compound; space group; case; method; remark; result
a regular Si-Si bond near the interface of SiO2 on Si(001) under 1.5% biaxial compression; -; 1.6 Å into the Si from interface 1, at a site bonded to 1 O + 3 Si; HSE06; one site in one model; shortest distance across the site, Si-Si (charge state 0) 2.33 Å
In-Zn-O in the amorphous phase (In:Zn at. ratio 1:5); -; "O atom (bonded to 4 Zn; 1.89 Å from the defect) at an O vacancy (charge +2; the missing O was bonded to 4 Zn; nearest metals Zn at 1.7 Å, Zn at 2.4 Å, Zn at 2.7 Å, Zn at 2.9 Å and In at 3.1 Å)"; r²SCAN; "such values missed their lab check; a learned potential made the glass; includes a lasting rearrangement of the glass"; "¹⁷O quadrupole coupling C_Q (eQV_zz/h) 3.10 MHz; EFG asymmetry parameter η 0.04"
gas-phase dissociative electron attachment e⁻ + PtF(acac) → Pt(acac)⁻ + F; -; acac: acetylacetonato; PBE0-D3(BJ)//ωB97X-D3(BJ); not checked against measurements; 0 K thermochemical threshold energy 3.26 eV
Ga-Zn-O in the amorphous phase (Ga:Zn at. ratio 1:1); -; "Zn atom (neighbours O at 1.88, 1.93, 2.01 and 2.25 Å; nearest metal Ga at 2.84 Å; 2.48 Å from the defect) at interstitial H (charge +1; as a hydroxyl; nearest metals Ga at 2.3 Å, Zn at 2.4 Å, Zn at 2.5 Å, Ga at 2.7 Å and Ga at 2.8 Å)"; LAK ΔSCF on r2SCAN geometries; "not checked against measurements; a learned potential made the glass; without the cell's charged background, about 0.2 eV higher per unit of positive charge"; Zn 2p core-level binding energy shift relative to the Zn average in the defect-free film 0.71 eV
initially bare Pd(100), after adsorbing 6.6 Cl per nm²; -; reaction Cl(g) → Cl(surface), 1.21 nm² cell; RPBE//r2SCAN+rVV10; "r2SCAN+rVV10 missed its lab check; its electronic state is in doubt; r2SCAN+rVV10's magnetism here may be an artefact"; mean reaction energy between zero coverage and this coverage -2.49 eV
(101) surface of α-cristobalite SiO₂ with a single-silanol density of 4.9 nm⁻²; -; "C atom (bonded to 3 C and Sc; one of 2 alike) of intact adsorbed Sc(MeCp)3, coverage 0.61 per nm²"; r2SCAN ΔSCF on r2SCAN+rVV10 geometries; "not checked against measurements; partly dissociated, with a bond stretched by over 18%"; "core-level C 1s binding-energy shift (relative to C bonded to 3 C and Sc in gaseous Sc(MeCp)3) -0.30 eV; initial-state part of the C 1s shift (relative to C bonded to 3 C and Sc in gaseous Sc(MeCp)3) 0.21 eV; final-state (screening) part of the C 1s shift (relative to C bonded to 3 C and Sc in gaseous Sc(MeCp)3) -0.51 eV"
aqueous Al-P scission with OH⁻ as the etching species (AlCl₂(H₂O)-PH₂ cluster for AlP); -; 3 further explicit waters, etchant at 1 mol/L, hydrolysis; ωB97M-V/C-PCM//B3LYP-D4; "this method missed its lab check; the change with temperature is unreliable; a lower path may exist; the metal has fewer neighbors than in many solids, so may react far more easily than its film; the metal may hold too few waters; ωB97M-V's barriers on metals are below measured ones"; lg(k/s⁻¹) per bond from Eyring theory at 80 °C and c(etchant) = 1 mol/L 6.7
isolated slab with 8 metal-atom layers built from bulk P42/nmc ZrO₂ in the (100) orientation; -; indexed on a 3.6 × 3.6 × 5.2 Å cell, with 3 × (O replaced by NH) on each face per 37 Å² cell; r2SCAN+rVV10; "not checked against measurements; it may have no barrier to the lower form; only metastable"; relative energy (vs. this slab's lowest-energy structure found) 23 meV per cation
ZnO(101̄0) (wurtzite), fluorinated, 11.9 F per square nanometre; -; "Cl atom (in ClF; bonded to F, and to O of the surface) of reacted ClF3 (split into ClF2 (on O and Zn) and F (on Zn)), coverage 0.75 per nm²"; r2SCAN+rVV10; "the surface is metastable, as it has a lower form; other products may be lower"; "internuclear distance of the chlorine-fluorine bond 1.66 Å; chlorine–oxygen bond distance to the surface 1.65 Å; vertical position with respect to the top non-H surface atom prior to adsorption -0.3 Å"
C-type O₃Y₂; -; aluminum on the yttrium site, charge +2, C2 symmetry, local vibrational mode: the highest of 2, mainly a stretch of O-Al; r²SCAN; may lie within the host's longitudinal optical band; "KE(O)/KE(mode) for O at 1.82 Å from defect Al (higher ratio of 2 such atoms) 0.56; proportion of the vibrational mode's kinetic energy localised on the aluminum of the defect 0.18; mode kinetic energy fraction on O at 1.82 Å from the defect Al atom (lower value of 2 such neighbors) 0.04"
rutile O₂Sn; #136; beryllium on the tin site, charge -2, Be relaxed off the site; r²SCAN; -; "Be–O distance (6th nearest O among the neighbors of Be and of its original site) 2.66 Å; Be–O stretching force constant for the 6th nearest O among the neighbors of Be and of its initial site -1.5 eV/Å²"
*CHOH → *COH + *H on NiAl(100) (Al-terminated); -; -; r2SCAN+rVV10//rev-vdW-DF2; the same calculation in rev-vdW-DF2 missed its lab check; Ea from the adsorbed reactant 1.49 eV
PtSSe (S-Pt-Se from the bottom) on PtS₂ bilayer sliding from AbC AcB to AbC BaC stacking; -; sites lettered from the bottom, anions in capitals, strained to a common lattice; HSE06-D3(BJ) on r2SCAN+rVV10 geometries; not checked against measurements; "Δ(V_vac,top − V_vac,bottom) -190.0 mV; switchable P_2D (half the absolute change in vertical dipole per area) 0.841 pC/m"
a-InGaZnO₄ (cooling rate 3 K/ps); -; "In atom (bonded to 5 O; 3.87 Å from the defect) at an O vacancy holding one H (charge -1; as H on metal; the missing O was bonded to 1 In, 1 Ga and 1 Zn; nearest metals Zn at 1.7 Å, In at 2.0 Å, Ga at 2.6 Å, Ga at 3.4 Å and Ga at 3.6 Å)"; LAK on r2SCAN geometries; "such values missed their lab check, which had only other elements; a learned potential made the glass; metals trap two of the electrons, and in HSE06 such forms are almost never as stable as charge +1"; C_Q (e²qQ/h) of ¹¹⁵In 174 MHz
metal-ferroelectric-metal stack of (001)-oriented P4mm KNbO₃ and Au(001) electrodes at zero bias; -; 16 cation planes thick, ending in NbO2 below and KO above, fcc Au strained to fit the film, abrupt single-domain model, polarized toward the top interface; PBEsol with a finer k-mesh on r2SCAN+rVV10 geometries; "the same calculation in HSE06 missed its lab check; sensitive to the k-mesh; a band edge is near the Fermi level in r2SCAN+rVV10, so carriers may spill into the film"; "n-type SBH (polarization away from the interface) 0.14 eV; electron barrier Φe at the interface with positive bound polarization charge 1.20 eV; hole Schottky barrier height with polarization pointing away from the interface 1.42 eV; hole Schottky barrier height with polarization pointing toward the interface 0.35 eV"
isolated Pd adatom on O-covered Mo(110) (0.5 ML O in threefold hollows, 2×1 structure); -; including any reaction with the surface; r2SCAN+rVV10; "this method missed its lab check; it reacts with the surface, and a lower structure may well be missing"; energy required to remove the adatom from the surface to vacuum as a free atom 3.95 eV
interstitial C close to the interfaces between SiO₂ and both polar basal faces of 4H-SiC (model 3); -; 1.3 Å into the amorphous SiO2 from interface 1, the Si face, (0001), of 4H-SiC against SiO2, bonded to 1 O + 1 Si at charge +2, bonded to 1 O + 2 Si at charge -2; HSE06; "one site in one model; includes a wider rearrangement of the stack; this method missed its lab check"; "0/-1 trap level above the valence band edge of amorphous SiO₂ 5.54 eV; trap level (0/-1) below EC of a-SiO₂ 1.93 eV"
CF₂ on GaN(0001) covered by Cl at three-quarters of a monolayer, counted per top Ga atom; -; coverage 0.95 per nm², intact; r2SCAN+rVV10; "the slab has an unscreened polarization field; a bond of the surface opens"; "shortest C-Ga bond length between adsorbate and surface 2.07 Å; shortest C-Cl bond length between adsorbate and surface 1.91 Å; maximum change in C–F bond length upon adsorption 0.063 Å"
alpha-Al₂O₃; #167; sodium on the aluminum site, net spin 1 μB at charge -1 and 0 μB at charge -2; HSE06; such values missed their lab check; emission bandwidth at 0 K for electron capture by a center of charge -1 0.86 eV
glassy In₂O₃; -; "In atom (neighbours O at 2.11, 2.21, 2.22, 2.23, 2.45 and 2.51 Å; H at 1.92 Å; nearest metal In at 3.33 Å; 1.92 Å from the defect) at an O vacancy with one H 3.8 Å away (charge -1; as H on metal; the missing O was bonded to 3 In; the metals nearest to the vacant site are In at 1.8 Å, In at 1.9 Å, In at 2.2 Å, In at 3.5 Å and In at 3.5 Å)"; r2SCAN ΔSCF; "not checked against measurements; a learned potential made the glass; it may ionize in a larger cell; metals trap two of the electrons, and in HSE06 such forms are almost never as stable as charge +1; without the cell's charged background, about 0.2 eV higher per unit of positive charge"; In 3d core-level binding energy shift relative to the In average in the defect-free film -0.03 eV
GaP; -; silicon-tellurium pair (Si_Ga–Te_P), in its lowest form at each charge; DD-r2SCAN; not checked against measurements; "lowest principal value of the force dipole tensor at defect charge q = 0 (positive when it dilates the crystal) 5.7 eV; P2 (q = 0), elastic dipole tensor eigenvalue with P1 ≤ P2 ≤ P3 (positive for expansion) 5.7 eV; highest principal component of the elastic dipole tensor, P_max (charge state 0, positive for expansion of the host) 10.2 eV"
reaction Ru(cyclo[C(C(CH3)2)CHCHC(CH3)CHCH])(tmm)* → Ru(tmm)* + cyclo[C(C(CH3)2)CHCHC(CH3)CHCH]* on Ru(0001); -; tmm: trimethylenemethane; harmonic transition-state theory on rev-vdW-DF2; "this method missed its lab check on barriers; an adsorbate's ring lies on the surface, and has nearly left its metal"; "log10(k1/s⁻¹), forward step, T = 200 °C 4.0; log10(k1/s⁻¹), forward step, T = 300 °C 5.4; log10(k1/s⁻¹), forward step, T = 400 °C 6.4"
layered hexagonal (held flat) Zn0.67Mg0.33O with Se on 2.08% of the anion sites; -; stress-free, one quasi-random Zn32Mg16O47Se cell; r2SCAN+rVV10; not checked against measurements; "lattice parameter a 3.450 Å; unit-cell parameter c 4.393 Å"
AlN; -; silver on the aluminum site, charge +1, 3 unpaired electrons, no free-carrier scattering, 1e20 defects/cm³; r2SCAN + T-matrix and Boltzmann transport; "this method missed its lab check on dopants that give free carriers; the defect's scattering is probably a little low; leaves out scattering by the defect's spin or reorientation"; "phonon thermal conductivity normal to the c-axis at 300 K 120 W/m-K; phonon thermal conductivity parallel to the c-axis at T = 300 K 124 W/m-K"
isolated Cr adatom on F-covered Si(111) (F bound 1:1 to the top-layer Si atoms); -; -; transition-state theory on rev-vdW-DF2 with r2SCAN+rVV10's prefactor; "the same calculation in r2SCAN+rVV10 missed its lab check on barriers; an idealized termination"; "site-to-site jump frequency per path along the easiest direction at 25 °C 1.2e+10 s⁻¹; site-to-site jump frequency per path along the easiest direction at 100 °C 3.9e+10 s⁻¹; site-to-site jump frequency per path along the easiest direction at 250 °C 1.4e+11 s⁻¹"
4H-CSi; #186; gallium-silicon pair (Ga_Si–Si_C), 4H polytype, charge 0, spin 1/2, on the hexagonal site of Si and the quasi-cubic site of C, about Cs symmetry, nucleus: Ga with 3 C at 1.95 to 1.96 Å and 1 Si at 2.29 Å, part of the defect, 2.29 Å from the atom with the most spin; DD-PBE0 on HSE06 geometries; -; "e²qQ/h for ⁶⁹Ga 48.9 MHz; N↑ − N↓ in the atom's Voronoi cell 0.152 electrons"
substitutional S on the site of a threefold N with three Ga neighbours, near an interface of Si₃N₄ on polar GaN; -; 1.0 Å into the GaN from interface 2, the N face, (000-1), of GaN against Si3N4; HSE06; one site in one model; "net spin moment, q = 0 0.00 μB; d(S–Ga), shortest bond of the S atom, q = 0 2.207 Å; IAO atomic charge of S for the defect in charge state 0 -0.16 e"
SiH2I adsorbed on Ni/Si-terminated NiSi(111) precovered with 6.9 Cl per nm²; -; 1.16 nm² cell; r2SCAN+rVV10//rev-vdW-DF2; the same calculation in rev-vdW-DF2 missed its lab check on clean surfaces; "energy of formation from SiH₄(g), HI(g) and H₂(g) -1.29 eV; change in adsorption energy relative to the clean surface (positive = weaker binding) 0.67 eV"
OsAl; Pm-3m; Ir migration by the vacancy mechanism, on Al's site, paired with a vacancy of Al; optB86b-vdW on r2SCAN geometries; "not checked against measurements; in the lowest pair an atom of Os has filled the Al vacancy and left its own site empty"; impurity–vacancy binding energy (positive if attractive) 1.21 eV
unsupported (011) nanosheet comprising 8 cationic layers of orthorhombic Pca21-Hf₀.₅Zr₀.₅O₂; -; polar axis c, Hf and Zr in alternate planes, with 1 × (O replaced by N on the positive face and O replaced by F on the negative face) per 37 Å² cell; PBEsol on r2SCAN+rVV10 geometries; "not checked against measurements; the bare film is only metastable"; energy change from the bare film (per pair of charges put on the faces, taking up HF and NH3 and giving off H2O, negative if favorable) 0.014 eV
monoclinic HfO₂; #14; niobium-nitrogen pair (Nb_Hf–Nᵢ), charge +1, spin 1/2, about C1 symmetry, nucleus: N with 1 O at 1.33 Å, 1 Nb at 2.09 Å and 2 Hf at 2.21 to 2.46 Å, part of the defect and with the most spin; r2SCAN on HSE06 geometries; "this charge is never the stable one; the sign means little, as η is near 1"; ¹⁴N quadrupole coupling constant e²qQ/h -4.34 MHz
O vacancy near the a-Al₂O₃/monolayer-MoS₂ interface; -; 5.3 Å into the amorphous Al2O3 from interface 2, at a site bonded to 3 Al; HISS; "one site in one model; shallow levels aren't counted; a nearby site is lower; a lower state of another sort isn't counted; a lower structure may be missing"; equilibrium defect charge for any Fermi-level position within the band gap of monolayer MoS₂ 2 e